{"formula": "magnesium diffusing along a symmetric Σ3 (112)[1-10] tilt grain boundary in BCC molybdenum", "xc": "DFT-PBEsol", "remark": "the same calculation in r2SCAN missed its lab check", "activation energy including any defect formation (along [1-10]) [eV]": 3.86, "activation energy including any defect formation (along [11-1]) [eV]": 3.66, "activation energy in the easiest direction minus the bulk's [eV]": -0.49, "activation energy in the easiest direction minus the bulk's, plus the segregation energy [eV]": -0.47}
{"formula": "cubic trinickel aluminide", "sg": "Pm-3m, no. 221", "case": "Sᵢ migration", "xc": "PBEsol on rescaled r²SCAN geometries", "remark": "not checked against measurements; run without spin, though r2SCAN would give the crystal moments", "migration barrier for diffusion in three dimensions (without zero-point energy) [eV]": 1.89, "migration barrier for diffusion in three dimensions (with zero-point energy from r2SCAN) [eV]": 1.86}
{"formula": "α-alumina", "sg": "R-3c, no. 167", "case": "substitutional Mo impurity at the Al site, charge +2, spin 1/2, about C1 symmetry, nucleus: O with 3 Al at 1.89 to 2.07 Å and 1 Mo at 2.02 Å, 2.02 Å from the atom with the most spin", "xc": "PBEsol on HSE06 geometries", "isotropic ¹⁷O hyperfine coupling a [MHz]": -2.63, "axial ¹⁷O hyperfine coupling b (A∥ = a + 2b) [MHz]": -6.63, "quadrupole coupling eQVzz/h of ¹⁷O [MHz]": 2.88, "net spin on the atom (in its Voronoi cell) [electrons]": 0.047}
{"formula": "a-GaZnO (Ga:Zn = 1:1)", "case": "Ga atom (bonded to 5 O; 3.50 Å from the defect) at an O vacancy (charge 0; the missing O was bonded to 1 Ga and 3 Zn; nearest metals Zn at 1.6 Å, Zn at 1.6 Å, Zn at 1.9 Å, Ga at 2.2 Å and Ga at 3.2 Å)", "xc": "HSE06 on r²SCAN geometries", "remark": "such values missed their lab check; a learned potential made the glass", "quadrupole coupling C_Q of ⁷¹Ga [MHz]": -9.2}
{"formula": "α-quartz SiO2", "sg": "P3221", "case": "Al on Si's site next to interstitial Na, charge -1, spin 1/2, about C1 symmetry, nucleus: O with 2 Si at 1.59 to 1.78 Å and 1 Na at 2.39 Å, 1.78 Å from the atom with the most spin", "xc": "DFT-HSE06", "remark": "this charge is never the stable one", "isotropic ¹⁷O hyperfine coupling a [MHz]": -130, "axial ¹⁷O hyperfine coupling b (A∥ = a + 2b) [MHz]": -17.8, "quadrupole coupling eQVzz/h of ¹⁷O [MHz]": -3.97, "field-gradient asymmetry η": 0.78, "net spin on the atom (in its Voronoi cell) [electrons]": 0.133, "net s spin on the atom (in its PAW sphere) [electrons]": 0.014}
{"formula": "borosilicate glass with an atomic ratio B:Si = 4:15 (modeled as Si₃₀B₈O₇₂)", "case": "reaction Si-O + NH3 → Si-NH2 + H-O of one molecule with one Si-O bond, at one 1.62 Å bond picked for a low transition state, with the attacked Si bonded to 4 O, and the leaving O to 1 B and 1 Si at an angle of 126° to the bond, in the product", "xc": "r²SCAN+rVV10", "remark": "the glass is a bond-switching model; other bonds change too", "Bader charge of the attacked Si [e]": 3.23, "Bader charge of the leaving O [e]": -1.46, "Bader charge of the molecule's N [e]": -1.67, "Bader charge of the transferred H [e]": 0.66}
{"formula": "Sn_Ga near the a-HfO₂/a-InGa₃Zn₂O₈ interface", "case": "1.4 Å into the amorphous InGa3Zn2O8 from interface 1, at a site bonded to 5 O", "xc": "DFT-r2SCAN", "remark": "one site in one model; shallow levels aren't counted; includes a wider rearrangement of the stack; a lower state of another sort isn't counted", "stable charge across the gap of amorphous InGa3Zn2O8 [e]": 1}
{"formula": "Si-site Ni at the (113) twin boundary in the C54 phase of TiSi₂", "case": "one solute atom per 0.72 nm², with a the shortest axis and c the longest", "xc": "DFT-PBEsol", "remark": "not checked against measurements", "segregation energy from a substitutional site in bulk TiSi2 (negative if bound) (most stable site) [eV]": -2.14}
{"formula": "wurtzite aluminum nitride", "sg": "P6₃mc, no. 186", "case": "substitutional Sc impurity at the Al site paired with a substitutional Hf impurity at the Al site, charge 0, spin 1/2, about C1 symmetry, nucleus: Al with 4 N at 1.86 to 1.92 Å, 3.05 Å from the atom with the most spin", "xc": "DD-PBE0 on HSE06 geometries", "remark": "the isotropic part lacks core polarization", "isotropic ²⁷Al hyperfine coupling a [MHz]": -3.49, "axial ²⁷Al hyperfine coupling b (A∥ = a + 2b) [MHz]": 4.89}
{"formula": "Al(C₂H₅)F on Al-terminated NiAl(100)", "xc": "r²SCAN+rVV10//rev-vdW-DF2", "remark": "the same calculation in rev-vdW-DF2 missed its lab check", "formation energy (against Al(s), CH4(g), HF(g) and H2(g)) [eV]": -1.60}
{"formula": "ZrO₂(-111) (monoclinic, hydroxylated, bridging OH at 4.5 nm⁻²)", "case": "N atom (in C12H29N3Ta; bonded to C and Ta, and to Zr of the surface) of the adsorbed product of the step O-H* + Ta(NtBu)(NEt2)3 → O-Ta(NtBu)(NEt2)2* + HNEt2, coverage 0.75 per nm²", "xc": "r²SCAN+rVV10", "remark": "the product may have lower forms", "bond length N-C [Å]": 1.49, "bond length N-Ta [Å]": 1.94, "bond length N-Zr (to the surface) [Å]": 2.25, "height above the adsorbate-free surface's top heavy atom [Å]": 1.0}
{"formula": "rutile titanium dioxide", "case": "substitutional Ru impurity at the Ti site, net spin 2 μB at charge 0 and 1 μB at charge -1", "xc": "DFT-HSE06", "remark": "depends on the cell's size; such energies were too low in their lab check", "vertical emission energy if radiative (electron capture at charge 0) [eV]": 0.56, "vertical photoionization energy (electron release from charge -1) [eV]": 1.99}
{"formula": "an α-In2Se3-type monolayer of Al2S2Se (S-Al-S-Al-Se from the bottom)", "case": "the polar form is the one with its fourfold metal below, in the reversed form with its fourfold metal above, on the polar form's lattice", "xc": "HSE06 on r²SCAN+rVV10 geometries", "remark": "not checked against measurements", "valence band maximum relative to the vacuum above (at 0.24 of the way from Γ to M) [eV]": -5.797, "conduction band minimum relative to the vacuum above (at M) [eV]": -2.521}
{"formula": "a single Fe adatom on bare MgO(100)", "xc": "r²SCAN+rVV10", "distance to the nearest O atom (at its lowest site) [Å]": 1.89, "height above the clean surface's outermost atom (at its lowest site) [Å]": 2.00, "Bader charge (at its lowest site) [e]": -0.08, "magnitude of its Hirshfeld spin moment (at its lowest site) [μB]": 3.86}
{"formula": "reaction Si3H8* → SiH3SiHSiH3* + H* on Si-terminated IrSi(011) (axes b < a < c) precovered with 2.5 CH2CHCH2 per nm²", "case": "1.57 nm² cell", "xc": "optB88-vdW//rev-vdW-DF2", "remark": "not checked against measurements; it may split as it lands; the layer rearranges into a higher form than its reference, and a lower one may exist; an adsorbate has partly split", "reaction energy (each species adsorbed separately) [eV]": -1.20}
{"formula": "transition state of the gas-phase ligand exchange Pt(CH3)3Cp + Zn(C2H5)2 → Pt(C2H5)(CH3)2Cp + Zn(C2H5)(CH3)", "case": "singlet path, step 2 of 2", "xc": "ωB97X-D3(BJ)", "Zn-C distance (bond that the reaction forms) [Å]": 2.10, "Zn-C Mayer bond order (bond that the reaction forms)": 0.69}
{"formula": "amorphous In-Ga-Zn oxide (In:Ga:Zn = 3:2:1)", "case": "In atom (bonded to 6 O; 3.54 Å from the defect) at an O vacancy holding one H (charge -1; as H on metal; the missing O was bonded to 1 In, 1 Ga and 2 Zn; nearest metals Ga at 1.8 Å, Zn at 1.8 Å, In at 2.4 Å, Zn at 2.4 Å and Ga at 2.6 Å)", "xc": "DFT-r2SCAN", "remark": "not checked against measurements; a learned potential made the glass; it may ionize in a larger cell; metals trap two of the electrons, and in HSE06 such forms are almost never as stable as charge +1; without the cell's charged background, about 0.2 eV higher per unit of positive charge; with the core hole its sign may differ", "initial-state In 1s binding-energy shift (relative to its element's mean in the defect-free film) [eV]": -0.12, "initial-state In 1s binding-energy shift (relative to the same atom without the defect) [eV]": -0.12}
{"formula": "the reaction Ta((CH3)3CN)(N(CH3)2)(NH3)* → Ta((CH3)3CN)(N(CH3)2)(NH2)* + H* on N-terminated ε-TaN(10-11)", "xc": "rev-vdW-DF2", "remark": "this method puts whole depositions too far uphill", "reaction energy (each species adsorbed separately) [eV]": -1.40}
{"formula": "zinc-blende GaP", "sg": "F-43m", "case": "Mg on Ga's site next to a vacancy of P, charge -2, atom: P with 3 Ga at 2.32 to 2.34 Å and 1 Mg at 2.52 Å, 2.5 Å from the defect", "xc": "DFT-r2SCAN", "Bader charge of P (ground state) [e]": -1.02, "change in the Bader charge of P (from the perfect crystal) [e]": -0.22}
{"formula": "interstitial O near the interface of amorphous HfO2 on monolayer WS2", "case": "0.3 Å into the monolayer WS2 from interface 1, bonded to 3 Hf at charge +1, bonded to 3 Hf at charge -2", "xc": "TASK", "remark": "one site in one model; one charge is only metastable; includes a wider rearrangement of the stack; the defect moves or rebonds away from this site; not converged with the cell's size; its depth differs with its charge; the same calculation in HSE06 missed its lab check", "transition level above valence band of monolayer WS2 (+1/0) [eV]": -1.45, "transition level above valence band of monolayer WS2 (0/-1) [eV]": 2.38}
{"formula": "amorphous-phase SrTiO₃", "case": "reaction Ti-O + HCl → Ti-Cl + H-O of one molecule with one Ti-O bond, at one 1.78 Å bond picked for a low product, with the attacked Ti bonded to 4 O, and the leaving O to 1 Ti and 3 Sr at angles of 91°, 107° and 148° to the bond", "xc": "r²SCAN+rVV10", "remark": "a learned potential made the glass; other bonds change too; the molecule falls apart with no barrier; the attacked bond doesn't fully break; includes a lasting rearrangement of the glass", "zero-point correction to the reaction energy (from the free gas and the empty glass) [eV]": 0.16}
{"formula": "m-hafnium oxide", "case": "substitutional N impurity at the O site paired with a substitutional In impurity at the Hf site, charge -1, spin 1/2, on the O site with 3 Hf at a mean 2.08 Å, about C1 symmetry, nucleus: O with 4 Hf at 2.14 to 2.26 Å, 2.99 Å from the atom with the most spin", "xc": "r²SCAN on HSE06 geometries", "remark": "this charge is never the stable one; in a test radical the isotropic part was over 25% off the all-electron value", "isotropic ¹⁷O hyperfine coupling a [MHz]": -5.67, "axial ¹⁷O hyperfine coupling b (A∥ = a + 2b) [MHz]": -2.55}
{"formula": "Ti-O bond breaking by H₃PO₄(aq) in TiO₂ modeled as a Ti(OH)₂F-OTi(OH)₃ cluster", "case": "3 further explicit waters, etchant at 1 mol/L, a path on which the metal first binds the new group", "xc": "r²SCAN-D4/SMD//B3LYP-D4", "remark": "this method missed its lab check; includes the metal's uptake of water; the metal may hold too few waters; forms with a further bridge, which can be much lower, were left out", "Gibbs energy of the reactant complex relative to the separated reactants (25 °C) [kJ/mol]": -38.2, "Gibbs energy of the first transition state relative to the separated reactants (Ti-O forms, 25 °C) [kJ/mol]": -18.9, "Gibbs energy of the first intermediate relative to the separated reactants (with the bond whole and a new group other than water on the metal, 25 °C) [kJ/mol]": -57.5, "Gibbs energy of the second transition state relative to the separated reactants (2 H transfers, 25 °C) [kJ/mol]": -19.7, "Gibbs energy of the second intermediate relative to the separated reactants (with the bond whole and a new group other than water on the metal, 25 °C) [kJ/mol]": -37.7, "Gibbs energy of the product complex relative to the separated reactants (25 °C) [kJ/mol]": -18.7}
{"formula": "regular Ge-Ge bond site near the interface in model 2 of the GeO₂/Ge(001) stack", "case": "0.0 Å into the Ge from interface 1, total charge 0, reaction: Ge-Ge + H2 → Ge-H + H-Ge", "xc": "HISS", "remark": "one path at one site in one model; not checked against measurements", "forward barrier [eV]": 2.44, "reverse barrier [eV]": 1.92, "reaction energy (final less initial state) [eV]": 0.52}
{"formula": "the reaction Si2Cl6* → SiCl2SiCl3* + Cl* on Si-terminated tetragonal MoSi2(112) precovered with 3.2 N(CH3)2 per nm²", "case": "1.24 nm² cell", "xc": "rev-vdW-DF2", "remark": "this method missed its lab check on clean surfaces' barriers; the barrier may be too low, as DFT didn't follow the whole path", "activation barrier from the adsorbed reactant [eV]": 0.87, "energy of the transition state relative to the gas-phase reactant [eV]": 0.29}
{"formula": "aqueous cleavage of the Si-Si bond of SiF₃-SiH₂BH₃⁻ (a cluster model of boron-doped silicon) by OH⁻", "case": "3 further explicit waters, etchant at 1 mol/L, associative path", "xc": "ωB97M-V/SMD//B3LYP-D4", "remark": "this method missed its lab check; the change with temperature is unreliable; continuum solvation is poor at so high a charge", "Gibbs energy barrier at 80 °C (largest rise from the reactants or any minimum reached first) [kJ/mol]": 124.8, "log10 of the Eyring rate per bond in s⁻¹ (80 °C, 1 mol/L of etchant)": -5.6}
{"formula": "diamond cubic silicon", "case": "Mn in an interstitial position paired with an Au substitutional, in its lowest form at each charge", "xc": "DD-r²SCAN", "relaxation volume (charge -1, Fermi level at the valence band top) [Å³]": 11.7, "relaxation volume (charge -1, Fermi level at the conduction band bottom) [Å³]": 14.5, "slope of the formation energy with tensile biaxial strain in the (001) plane (charge -1, Fermi level at the valence band top) [meV/%]": -92, "slope of the formation energy with tensile strain under uniaxial stress along [110] (charge -1, Fermi level at the valence band top, minimum over orientations) [meV/%]": -48, "slope of the formation energy with tensile strain under uniaxial stress along [110] (charge -1, Fermi level at the valence band top, maximum over orientations) [meV/%]": -37}
{"formula": "bare Ta(110)", "case": "Si atom (in SiH2; bonded to 2 H, and to 3 Ta of the surface) of the adsorbed product of the step SiH2Cl* → SiH2* + Cl* (earlier: SiH2Cl2 dissociates at its bond to Cl), coverage 0.81 per nm²", "xc": "PBEsol ΔSCF on r²SCAN+rVV10 geometries", "remark": "not checked against measurements; the product may have lower forms", "core-level Si 2p3/2 binding-energy shift (relative to Si bonded to 2 H and 2 Cl in gaseous SiH2Cl2, after adding the adsorbate-free surface's work function) [eV]": -4.83}
{"formula": "elementary step CH₂C(O)O* + O* → CHC(O)O* + OH* on Ir(100)", "xc": "harmonic transition-state theory on optB88-vdW//rev-vdW-DF2", "remark": "the same calculation in rev-vdW-DF2 missed its lab check on barriers", "log10 of the forward rate constant in s⁻¹ (200 °C, per site at unit coverages)": 1.1, "log10 of the forward rate constant in s⁻¹ (300 °C, per site at unit coverages)": 3.2, "log10 of the forward rate constant in s⁻¹ (400 °C, per site at unit coverages)": 4.6, "log10 of the backward rate constant in s⁻¹ (300 °C, per site at unit coverages)": 0.7}
{"formula": "a-InGaZnO (In:Ga:Zn = 2:1:3)", "case": "In atom (bonded to 6 O; 3.33 Å from the defect) at interstitial H (charge -1; as H on metal; nearest metals In at 1.8 Å, Ga at 1.9 Å, Zn at 2.5 Å, Zn at 3.2 Å and In at 3.3 Å)", "xc": "LAK on r²SCAN geometries", "remark": "such values missed their lab check, which had only other elements; a learned potential made the glass; usually not the lowest form at this charge; includes a lasting rearrangement of the glass", "quadrupole coupling C_Q of ¹¹⁵In [MHz]": -190}
{"formula": "monoclinic (P21/c) Hf0.75Zr0.25O2 with Y on 12.5% of the cation sites and compensating vacancies on 3.12% of the O sites", "case": "stress-free, one quasi-random Hf21Zr7Y4O62 cell", "xc": "r²SCAN+rVV10", "mean Born effective charge of Y [e]": 3.92, "mean Born effective charge of Hf [e]": 5.10, "mean Born effective charge of Zr [e]": 5.13, "mean Born effective charge of O [e]": -2.56}
{"formula": "a bilayer of α-In2Se3-type Al2Te3 (fourfold side down) sliding from AbBcA BcCaB to AbBcA CaAbC stacking", "case": "sites lettered from the bottom, anions in capitals", "xc": "DFT (LDA)", "remark": "not checked against measurements; rough, as the gap is nearly or fully closed; a change to the β form may be easier than sliding", "sliding barrier (out of AbBcA BcCaB stacking) [meV per unit cell]": 25.94, "sliding barrier per area (out of AbBcA BcCaB stacking) [meV/Å²]": 1.840, "sliding barrier (out of AbBcA CaAbC stacking) [meV per unit cell]": 17.79}